Calculated properties

r²SCAN shifted to the HSE06 gap run on La2GeNbN5 (No. 36) finished: calculated onset energy in excess of the band gap Eg = 0.39 eV, direct-transition absorption onset at α = 10 × 10⁴ cm⁻¹ = 2.73 eV, absorption coefficient at 589 nm from direct transitions = 3.3 per μm, photovoltaic efficiency limit of a 0.5 μm film from direct optical transitions = 19.6 %
r²SCAN+rVV10 shifted to the HSE06 gap run on Cs3CeAc3S8 (No. 166) finished: calculated onset energy in excess of the band gap Eg = 0.22 eV, direct-transition absorption onset at α = 10 × 10⁴ cm⁻¹ = 2.89 eV, absorption coefficient at 589 nm from direct transitions = 0.00 per μm, photovoltaic efficiency limit of a 0.5 μm film from direct optical transitions = 7.4 %
r²SCAN+rVV10 shifted to the HSE06 gap run on Sr2SiTe2Se2 (No. 11) finished: calculated onset energy in excess of the band gap Eg = 0.97 eV, direct-transition absorption onset at α = 10 × 10⁴ cm⁻¹ = 2.93 eV, absorption coefficient at 589 nm from direct transitions = 0.19 per μm, photovoltaic efficiency limit of a 0.5 μm film from direct optical transitions = 8.4 %
r²SCAN+rVV10 shifted to the HSE06 gap run on Ba3Sr3Bi2N2 (No. 194) finished: calculated onset energy in excess of the band gap Eg = 0.14 eV, direct-transition absorption onset at α = 10 × 10⁴ cm⁻¹ = 1.88 eV, absorption coefficient at 589 nm from direct transitions = 14 per μm, photovoltaic efficiency limit of a 0.5 μm film from direct optical transitions = 30.0 %